First-principles data

## Ga3PSb2 (No. 44), (010) biaxial strain, ε = -2.4%
r2SCAN meta-GGA results
energy relative to the unstrained cell: 13.39 meV/atom
mean in-plane stress, positive in tension: -3.494 GPa

## ordered Ge0.25Si0.75 (No. 10), (100) biaxial strain, ε = -2.4%
GGA-PBEsol results
energy relative to the unstrained cell: 15.64 meV/atom
mean in-plane stress, positive in tension: -5.205 GPa

## CsCl-type CoFe, -3.6% biaxial strain in (001), no Poisson relaxation
MEAM (force field) results
energy relative to the unstrained cell: 47.04 meV/atom
mean in-plane stress, positive in tension: -19.55 GPa

## HfTi2N3 (P-3m1), -1.6% biaxial strain in the (11-20) plane
GGA-PBEsol results
energy relative to the unstrained cell: 10.00 meV/atom
mean in-plane stress, positive in tension: -10.08 GPa

## ordered In0.6Ga0.4As (No. 160), (11-20) biaxial strain, ε = -0.8%
GGA-PBEsol results
energy relative to the unstrained cell: 1.294 meV/atom
mean in-plane stress, positive in tension: -0.964 GPa

## B2AsSb (No. 115), (001) biaxial strain, ε = -2%
WC results
energy relative to the unstrained cell: 10.04 meV/atom
mean in-plane stress, positive in tension: -5.229 GPa

## YGe2SbTe5 (No. 156), under uniaxial strain of +0.8% in the [0001] direction
DFT-LDA results
energy relative to the unstrained cell: 0.299 meV/atom
uniaxial stress, positive in tension: 0.490 GPa

## ordered Mg0.5Cd0.5Se0.25Te0.75 (No. 8), +1.6% [001] uniaxial strain, lateral dimensions fixed
PET-OMAD-S+D3(BJ) (machine-learned potential) results
energy relative to the unstrained cell: 1.392 meV/atom
uniaxial stress, positive in tension: 0.898 GPa